MS-B86bl predicts that ReTiMoS6 in P3m1 has a density of states within about 0.2 eV of the Fermi energy of 0.377 states/eV per atom and a largest atomic spin magnetic moment of 0.349 μB.

r²SCAN+rVV10 gives tetragonal In2PbSn in I-4m2, No. 119 (+2% uniaxial strain along [010]) a density of states within about 0.2 eV of the Fermi energy of 0.502 states/eV per atom and a longitudinal stress in uniaxial tension (+) or compression (−) of 0.348 GPa.

DFT-HSE06 predicts that trigonal NiRu2 in P-3m1, No. 164 has a density of states within about 0.2 eV of the Fermi energy of 0.940 states/eV per atom and a mean magnitude of the group velocity on the Fermi surface of 5.206 10⁵ m/s.

AM05 gives trigonal CMo2 in P-3m1, No. 164 a density of states within about 0.2 eV of the Fermi energy of 0.467 states/eV per atom and a mean magnitude of the group velocity on the Fermi surface of 6.439 10⁵ m/s.

DFT (LDA) gives hexagonal GeInSb in P6_3mc, No. 186 a density of states within about 0.2 eV of the Fermi energy of 0.441 states/eV per atom.

mBEEF predicts that hexagonal Ga2Pt3Sr in P6/mmm, No. 191 has a density of states within about 0.2 eV of the Fermi energy of 0.244 states/eV per atom.

DFT-r2SCAN gives cubic GaIr2Ti in Fm-3m, No. 225 (on the lattice of MnIr2Ga) a density of states within about 0.2 eV of the Fermi energy of 1.222 states/eV per atom and a mean magnitude of the group velocity on the Fermi surface of 1.895 10⁵ m/s.

r²SCAN+D3(BJ)+SOC gives orthorhombic CuSn4 in Ccce, No. 68 a density of states within about 0.2 eV of the Fermi energy of 0.385 states/eV per atom.

BEEF-vdW gives tetragonal Ba4Hg in I4/m, No. 87 a density of states within about 0.2 eV of the Fermi energy of 1.348 states/eV per atom.

DFT-r2SCAN gives trigonal Al3Cu2 in P-3m1, No. 164 (+3.6% shear strain between [11-20] and [0001]) a density of states within about 0.2 eV of the Fermi energy of 0.222 states/eV per atom, a strain energy of 3.836 meV per atom and a shearing stress of 2.141 GPa.

DFT-HSE06 predicts that Lu2Ni2Te in P-6m2 has a density of states within about 0.2 eV of the Fermi energy of 0.707 states/eV per atom.

OFR2 predicts that VTi2SiC4 in P3m1 (on the lattice of TaTi2SiC4) has a density of states within about 0.2 eV of the Fermi energy of 0.341 states/eV per atom.

DFT-r2SCAN gives BaNiRhGe2 in I-4m2 a density of states within about 0.2 eV of the Fermi energy of 0.602 states/eV per atom, a free-carrier plasma energy averaged over all directions of 3.419 eV, an in-plane Drude plasma frequency of 3.911 eV, an unscreened plasma frequency along c of 2.113 eV, a direction-averaged ρλ of 16.78 10⁻¹⁶ Ω m² and a ρλ perpendicular to the c-axis of 12.91 10⁻¹⁶ Ω m².

DFT (LDA) gives monoclinic In2Te in C2/m, No. 12 (-4.5% biaxial strain in the (001) plane) a density of states within about 0.2 eV of the Fermi energy of 0.301 states/eV per atom.

rev-vdW-DF2 gives orthorhombic LaMgY in Cmcm, No. 63 a density of states within about 0.2 eV of the Fermi energy of 1.133 states/eV per atom.

AM05 gives rhombohedral Hf2W3 in R-3m, No. 166 a density of states within about 0.2 eV of the Fermi energy of 0.928 states/eV per atom.